Compound & Space group & System & Theory & Remark & Energy of formation [eV per atom] \\
\hline
NiMn & R$\bar{3}$m, no. 166 & - & RPBE & doubtful: it includes the strain energy of another functional's geometry & 0.16 \\
In$_{5}$GaTe$_{3}$Se$_{3}$ & - & isolated sheet & PET-OMat-S (machine-learned potential) & - & -0.43 \\
SnPb$_{3}$Se$_{4}$ & - & isolated sheet & PBE & doubtful: it includes the strain energy of another functional's geometry & -0.47 \\
Sr$_{2}$CuO$_{2}$I$_{2}$ & I4/mmm, no. 139 & isolated sheet, 1 layer & MACE-MPA-0 (machine-learned potential) & doubtful: it includes the strain energy of another functional's geometry & -1.89 \\
Pt5PdSi3 & C2 & - & PET-OMat-S (machine-learned potential) & - & -0.71 \\
Ga$_{2}$AlAs$_{3}$ & Imm2, no. 44 & - & LDA & doubtful: it includes the strain energy of another functional's geometry & -0.36 \\
Ag8S3O & F-43m & - & SevenNet-l3i5+D3(BJ) (machine-learned potential) & - & 0.08 \\
Mg3ICl5 & P31m & - & PET-OMAD-S+D3(BJ) (machine-learned potential) & - & -1.89 \\
ordered OsGe$_{0.25}$Sn$_{0.75}$ & R3, no. 146 & - & MACE-MPA-0 (machine-learned potential) & - & 0.31 \\
Cs$_{4}$SnPb$_{3}$I$_{12}$ & Im$\bar{3}$m, no. 229 & - & PBEsol & - & -1.14 \\
BaSrHfZrO$_{6}$ & I$\bar{4}$, no. 82 & - & PBE & - & -3.35 \\
VWSi & P$\bar{6}$2m, no. 189 & - & LAK & doubtful: it includes the strain energy of another functional's geometry & -0.25 \\
ordered Ta$_{0.25}$Nb$_{0.75}$S$_{2}$ & P$\bar{3}$m1, no. 164 & - & rVV10 & - & -1.15 \\
WMoSe$_{2}$Te$_{2}$ & Pmn2$_{1}$, no. 31 & - & PBE+D3(BJ) & - & -0.33 \\
YPd$_{2}$Sb$_{2}$ & P4/nmm, no. 129 & - & PBEsol & doubtful: it includes the strain energy of another functional's geometry & -0.67 \\
ordered CdS$_{0.5}$Se$_{0.5}$ & P3m1, no. 156 & - & LDA & doubtful: it includes the strain energy of another functional's geometry & -0.59 \\
Co$_{2}$NiSi$_{6}$ & P$\bar{3}$m1, no. 164 & - & MACE-MPA-0 (machine-learned potential) & - & -0.46 \\
HfSnS$_{2}$Se$_{2}$ & P2/m, no. 10 & - & LDA & doubtful: it includes the strain energy of another functional's geometry & -0.91 \\
Pd$_{5}$Cu$_{2}$ & C2/m, no. 12 & - & PET-OMat-S (machine-learned potential) & - & -0.07 \\
HfSSe & P3m1, no. 156 & isolated sheet, 1 layer & r2SCAN & doubtful: it includes the strain energy of another functional's geometry & -1.68 \\
Pb2Si2Ge3C & Fmm2 & - & PET-OMat-S (machine-learned potential) & - & 0.41 \\
Sc$_{2}$Si$_{3}$N$_{4}$O$_{3}$ & P$\bar{4}$2$_{1}$m, no. 113 & - & LDA & doubtful: it includes the strain energy of another functional's geometry & -2.44 \\
RuNiAl$_{2}$ & P4/mmm, no. 123 & - & PBE & doubtful: it includes the strain energy of another functional's geometry & -0.68 \\
VNbO$_{4}$ & Pmn2$_{1}$, no. 31 & - & PBE & doubtful & -2.54 \\
K8Sn3SiO12 & Pm & - & LDA & - & -2.07 \\
In$_{3}$NPAs & P3m1, no. 156 & - & MACE-MPA-0 (machine-learned potential) & - & 0.01 \\
MoSeTe & R3m, no. 160 & - & SevenNet-0+D3(BJ) (machine-learned potential) & - & -0.51 \\
Al2GaB3P6 & Cm & - & LDA & doubtful: it includes the strain energy of another functional's geometry & -0.19 \\
TaNb$_{5}$O$_{15}$ & P1, no. 1 & - & PBE & doubtful: it includes the strain energy of another functional's geometry & -2.60 \\
TiFeCo2 & Fm-3m & - & r2SCAN & doubtful: it includes the strain energy of another functional's geometry & -0.30 \\
LiBe$_{2}$PbGe & P4/nmm, no. 129 & - & PET-MAD-S 1.6 (machine-learned potential) & - & 0.18 \\
Ba$_{5}$Al$_{9}$ & R$\bar{3}$m, no. 166 & - & PET-MAD-S 1.6 (machine-learned potential) & - & -0.29 \\